{"compound": "cubic TaTiBa₂O₆", "space_group": "Fm3̄m", "system": "neutral Ba vacancy, 40-atom cell", "method": "PBEsol+DMFT", "largest long-lived d-shell local moment in the paramagnetic state [μ_B]": 0.251, "highest instantaneous on-site magnetic moment of the d electrons [μ_B]": 1.235}
{"compound": "tetragonal VNbO₅ (1 0 0)", "space_group": "P4/nmm", "system": "16.9 Å film", "method": "GGA-PBEsol", "CBM depth below vacuum [eV]": 5.84}
{"compound": "trigonal BiSn₃Cu₂Au₂", "space_group": "P3m1", "method": "BEEF-vdW", "remark": "doubtful: it includes the strain energy of another functional's geometry", "formation energy per atom [eV per atom]": -0.01}
{"compound": "monoclinic PbAtI", "space_group": "Cm", "method": "r2SCAN+rVV10", "hole conductivity effective mass (directional harmonic mean) [m_e]": 0.698, "G_Hill [GPa]": 6.92, "Young's modulus E in the Hill approximation [GPa]": 17.93, "formation energy referenced to the P63mc phases of PbAt₂ and PbI₂ [meV per atom]": 0.381, "VRH Poisson's ratio": 0.296}